tetragonal Ti2AgH2 (I4/mmm, no. 139) | RPA@r²SCAN | formation energy per atom -0.20 eV/atom
rhombohedral Ba2MgCu (R3m, no. 160) | DFT (LDA) (remark: doubtful: it includes the strain energy of another functional's geometry) | formation energy per atom 0.07 eV/atom
orthorhombic MgAgAsO4 (Cmcm, no. 63) | N12 | formation energy per atom -1.47 eV/atom
CrSi2 (P4/mmm) | rVV10 (remark: not the ground state) | formation energy per atom -0.03 eV/atom [lab value: CrSi2 (hexagonal, P6222): formation enthalpy = -100.5 kJ/mol (298 K)]
monoclinic Ti3TaSe6Te2 (P2/m, no. 10) | DFT-HSE06 (remark: doubtful: it includes the strain energy of another functional's geometry) | formation energy per atom -1.07 eV/atom
trigonal TiMoN (P31m, no. 157) | PET-OMat-S (machine-learned potential) | formation energy per atom -0.95 eV/atom
orthorhombic Y2ScInN4 (Cmmm, no. 65) | optB88-vdW | formation energy per atom -1.67 eV/atom
rhombohedral BaCaAsBr (R-3m, no. 166) | PET-OMat-S (machine-learned potential) | formation energy per atom -1.60 eV/atom
cubic LaZnCu4 (F-43m, no. 216) | PET-OMat-S (machine-learned potential) | formation energy per atom -0.18 eV/atom
RhCu5 (P4/mmm) | AM05 (remark: doubtful: it includes the strain energy of another functional's geometry) | formation energy per atom 0.05 eV/atom
CaZnAl2 (R-3m) | DFT-r2SCAN | formation energy per atom -0.18 eV/atom
CaRu2As2 (I4/mmm) | DFT-PBEsol | formation energy per atom -0.66 eV/atom
tetragonal RbAgH3 (I4/mmm, no. 139) | RPA@r²SCAN (remark: doubtful: it includes the strain energy of another functional's geometry) | formation energy per atom 0.07 eV/atom
tetragonal YRu2B2 (I4/mmm, no. 139) | SevenNet-l3i5 (machine-learned potential) | formation energy per atom -0.51 eV/atom
NaSnAs (P3m1) | PET-OMat-S+D3(BJ) (machine-learned potential) | formation energy per atom -0.32 eV/atom
hexagonal Ta3Nb2CN4 (P-6m2, no. 187) | DFT (LDA) (remark: doubtful: it includes the strain energy of another functional's geometry) | formation energy per atom -1.31 eV/atom
hexagonal SrAgBi (P-6m2, no. 187) | DFT-r2SCAN | formation energy per atom -0.66 eV/atom
Cd2Be2S3Se (Amm2) | DFT-PBEsol | formation energy per atom -0.74 eV/atom
orthorhombic RuSbAs (Pmn21, no. 31) | DFT-PBEsol | formation energy per atom -0.32 eV/atom
trigonal Ta2CN (P3m1, no. 156) | PET-OMat-S (machine-learned potential) | formation energy per atom -0.42 eV/atom
VPd (Pmma) | DFT-PBEsol | formation energy per atom -0.20 eV/atom
tetragonal Zr2PdAs3 (P-4m2, no. 115) | DFT-r2SCAN | formation energy per atom -0.94 eV/atom
WPtAu (I4mm) | MACE-MPA-0 (machine-learned potential) | formation energy per atom 0.00 eV/atom
cubic NbRuCuAl (F-43m, no. 216) | r²SCAN-L | formation energy per atom -0.31 eV/atom